tetragonal WCo3PtNi3 [P-4m2], +2% uniaxial strain along [110] | r2SCAN | strain averaged over the two transverse directions: -0.558 %
hexagonal MoSeTe [P-6m2], +0.75% uniaxial strain along [1-100] | PBE+D3(BJ) | strain averaged over the two transverse directions: -0.139 %
Cd2ZnN2 [I4/mmm], -0.75% uniaxial strain along [110] | PBEsol | strain averaged over the two transverse directions: 0.296 %
rhombohedral RuCo3Si4 [R3], +1% uniaxial strain along [1-100] | PBEsol | strain averaged over the two transverse directions: -0.286 %